DFT results

Formula, Space group, Method, Remark, Result
Dy3NiSi2, Pnma, r2SCAN, -, net moment without 4f moments 0.87 μB per formula unit; magnetisation without 4f moments 0.078 T; spin polarisation at Fermi level percent without 4f moments 11
Dy2Co2Al, Immm, r2SCAN, -, net moment without 4f moments 0.00 μB per formula unit
PrFeSb3, Pbcm, r2SCAN, -, net moment without 4f moments 0.00 μB per formula unit
CsPmMnBr6, P312, r²SCAN+U+rVV10, -, net moment without 4f moments 5 μB per formula unit; magnetisation without 4f moments 0.16 T
Pr4CoBr5, C2/m, r²SCAN+rVV10, -, net moment without 4f moments 0.00 μB per formula unit
Sm3CoAlS7, P6_3, r2SCAN, -, net moment without 4f moments 0.00 μB per formula unit
TmCo4B, P6/mmm, r2SCAN, -, net moment without 4f moments 4.51 μB per formula unit; magnetisation without 4f moments 0.73 T; spin polarisation at Fermi level percent without 4f moments -31
HoMnB4, Pbam, r2SCAN, -, net moment without 4f moments 0.00 μB per formula unit
TbMnGe, Pnma, r2SCAN, -, net moment without 4f moments 0.00 μB per formula unit
Ba2ErPuO6, C2/m, r2SCAN, -, net moment without 4f moments 0.00 μB per formula unit
Rb4Dy3NpS8, R-3m, r²SCAN+rVV10, -, net moment without 4f moments 4 μB per formula unit; magnetisation without 4f moments 0.11 T
Sr2TmMoO6, C2/m, r²SCAN+U, -, net moment without 4f moments 0.00 μB per formula unit
Rb2TmTe3O12, R-3m, r2SCAN, 4f levels left out, net moment without 4f moments 1 μB per formula unit; magnetisation without 4f moments 0.041 T; spin polarisation at Fermi level percent without 4f moments -96
perovskite DyCrO3, -, r²SCAN+U, -, net moment without 4f moments 0.00 μB per formula unit
HoNi4Au, F-43m, r2SCAN, -, net moment without 4f moments 1.36 μB per formula unit; magnetisation without 4f moments 0.19 T; spin polarisation at Fermi level percent without 4f moments -70
Pr3Al4AmO12, C2, r2SCAN, -, net moment without 4f moments 6 μB per formula unit; magnetisation without 4f moments 0.33 T
PrCo2As2, I4/mmm, r2SCAN, -, net moment without 4f moments 1.91 μB per formula unit; magnetisation without 4f moments 0.27 T; spin polarisation at Fermi level percent without 4f moments 5
BaNd2CoS5, I4/mcm, r2SCAN, -, net moment without 4f moments 0.00 μB per formula unit
Nd2CoPtO6, P2_1/c, r²SCAN+U, -, net moment without 4f moments 0.00 μB per formula unit
Ba2ErNpS6, P2_1/c, r²SCAN+rVV10, -, net moment without 4f moments 0.00 μB per formula unit
SmCo2In, Pmma, r2SCAN, -, net moment without 4f moments 0.00 μB per formula unit
Cs3Er2PuS6, C2/m, r²SCAN+rVV10, -, net moment without 4f moments 5 μB per formula unit; magnetisation without 4f moments 0.17 T
K2Ho2PaSe6, C2/m, r²SCAN+rVV10, -, net moment without 4f moments 1 μB per formula unit; magnetisation without 4f moments 0.034 T
Dy3CoGaS7, P63, r2SCAN, -, net moment without 4f moments 0.00 μB per formula unit
Pr3Ni6Ga2, Im-3m, r2SCAN, -, net moment without 4f moments 0.49 μB per formula unit; magnetisation without 4f moments 0.031 T; spin polarisation at Fermi level percent without 4f moments 13
Nd3ReO7, Cmcm, r2SCAN, -, net moment without 4f moments 0.00 μB per formula unit
perovskite PrCrO3, -, r²SCAN+U, -, net moment without 4f moments 0.00 μB per formula unit
Ho2Ti3Si4, P4_12_12, r2SCAN, -, net moment without 4f moments 1.3 μB per formula unit; magnetisation without 4f moments 0.095 T; spin polarisation at Fermi level percent without 4f moments -5
NdCoSb3, Pbcm, r2SCAN, -, net moment without 4f moments 0.00 μB per formula unit
NdMgNi4H7, F-43m, r2SCAN, -, net moment without 4f moments 0.00 μB per formula unit
Tm2V2O7, Fd-3m, r²SCAN+U, -, net moment without 4f moments 2 μB per formula unit; magnetisation without 4f moments 0.19 T
Ho2Fe3Si5, P4/mnc, r2SCAN, -, net moment without 4f moments 0.00 μB per formula unit